Simulation summary

Task: estimate the DFT-r2SCAN result for an In atom (bonded to 6 O; 3.41 Å from the defect) at interstitial H (charge -1; as a hydroxyl; nearest metals Zn at 2.6 Å, Zn at 2.7 Å, In at 2.7 Å, Ga at 3.1 Å and Ga at 3.3 Å) in amorphous InGaZnO4 (remark: not checked against measurements; a learned potential made the glass; metals trap two of the electrons, and in HSE06 such forms are almost never as stable as charge +1; includes a lasting rearrangement of the glass; without the cell's charged background, about 0.2 eV higher per unit of positive charge; with the core hole its sign may differ).
Answer: In 1s binding energy shift in the initial-state approximation, relative to the In mean in the pristine film -0.27 eV and initial-state In 1s core-level binding energy shift relative to the same atom in the defect-free structure -0.12 eV